We ran DD-PBE0 on HSE06 geometries on strontium incorporated on the aluminum sublattice (Sr_{Al}) in wurtzite AlN (charge 0, spin 1/2, about Cs symmetry, nucleus: Sr with 5 N at 2.28 to 2.95 Å, part of the defect, 2.28 Å from the atom with the most spin) and found that its C_Q(⁸⁷Sr) is 64.6 MHz and its local spin population from Voronoi analysis is 0.054 electrons.

We ran PBEsol on HSE06 geometries on Si on Zr's site next to Sr on Zr's site in monoclinic ZrO2 in P21/c (charge -1, spin 1/2, about C1 symmetry, nucleus: Sr with 8 O at 2.27 to 3.05 Å, part of the defect, 4.59 Å from the atom with the most spin) (remark: this charge is never the stable one) and found that its C_Q(⁸⁷Sr) is 90.6 MHz and its local spin population from Voronoi analysis is 0.008 electrons.

We ran PBEsol on HSE06 geometries on a strontium–tantalum defect pair (Sr_{Hf}–Ta_{Hf}) in m-HfO2 (charge 0, spin 1/2, about C1 symmetry, nucleus: Sr with 7 O at 2.32 to 2.47 Å, part of the defect, 2.37 Å from the atom with the most spin) (remark: the sign means little, as η is near 1) and found that its C_Q(⁸⁷Sr) is 67.2 MHz.